First-principles data

At the r2SCAN+rVV10 level, Pb substituting for Sb (site 2 of 2) in a sheet of InSbSe (1 in 12) (remark: doubtful: it includes the strain energy of another functional's geometry) shows a substitution energy of 0.98 eV.
At the HISS level, the (100) surface of Co2Zn2Ga (P4/mbm) (8.8 Å film) (remark: doubtful: it includes the strain energy of another functional's geometry) shows a surface energy of -0.21 J/m2.
According to PET-OMat-S (machine-learned potential), EuFCl (100) (P4/nmm) (6.0 Å film) has a surface energy of 0.43 J/m2.
According to r2SCAN, Ca$_{2}$S (R$\bar{3}$m) has a lattice constant a of 3.989 Å and a lattice constant c of 39.32 Å.
At the MS1 level, Ta$_{2}$Pd$_{4}$Au$_{3}$ (100) (C2/m) (8.4 Å film) shows a density of states within about 0.2 eV of the Fermi level of 0.429 states/eV per atom.
At the vdW-DF level, Zr3NbC2N2 (R-3m) (remark: doubtful: it includes the strain energy of another functional's geometry) shows a formation energy of -1.43 eV/atom.
According to mBEEF, YCuOSe (100) (P4/nmm) (7.7 Å film) has a calculated smallest direct gap of 1.376 eV. Measurements on bulk YCuOSe (tetragonal, P4/nmm) find an optical gap of 2.58 eV (powder, direct, diffuse reflection).
At the r2SCAN level, a neutral Br-on-Bi antisite in BaCaBiBr (R-3m) (32-atom cell) shows a mean outward shift of the defect site's first shell of neighbours of 0.044 Å and a largest shift of a host atom of 0.143 Å.
At the MACE-MPA-0 (machine-learned potential) level, Y$_{3}$PdAl$_{5}$ (P$\bar{6}$2m) (remark: without LO-TO splitting) shows a highest zone-center phonon of 273 cm-1.
According to HSE06, a neutral hydrogen interstitial ($\mathrm{H_{i}}$) in TlCdF$_{2}$Cl (P4mm) (30-atom cell) has a calculated widest gap near the Fermi level of 3.342 eV and a calculated gap between filled and empty levels of 0.000 eV.
According to r2SCAN+rVV10, a neutral platinum antisite on the selenium site ($\mathrm{Pt_{Se}}$) (site 2 of 3) in PtSSe (P3m1) (36-atom cell) has a density of states within about 0.4 eV of the Fermi level of 0.071 states/eV per atom.
At the PBEsol level, Ba$_{2}$Sr$_{2}$Zn (I4/mmm) shows a bulk modulus of 15 GPa.